MS2 run on CaAg2S2 in I4_1/amd, No. 141 finished: calculated band gap Eg = 1.9 eV
DFT-HSE06 run on LuRuIrGa2 in I-4m2, No. 119, on the lattice of LaRuIrGa2 finished: calculated band gap Eg = 0.0 eV
DFT-HSE06 run on AgTlTe in Cmcm, No. 63 finished: calculated band gap Eg = 0.8 eV
DFT-HSE06 run on SrAg3Ga2 in P6/mmm, No. 191, on the lattice of SrPt3Ga2 finished: calculated band gap Eg = 0.0 eV
DFT-PBEsol run on Ca2SnO4 in Pbam, +3% biaxial strain in the (001) plane, other dimensions held finished: calculated band gap Eg = 2.6 eV [experiment: unstrained Ca2SnO4 (Pbam): band gap = 5.05 eV]
DFT-r2SCAN run on Zn8AgAu in P2/m, No. 10 finished: calculated band gap Eg = 0.0 eV
DFT-HSE06 run on BaCu2O2 in I41/amd, +6.75% shear strain between [001] and [100] finished: calculated band gap Eg = 2.5 eV
ωB97X run on CsLiZnO2 in I-4m2, No. 119 finished: calculated band gap Eg = 9.1 eV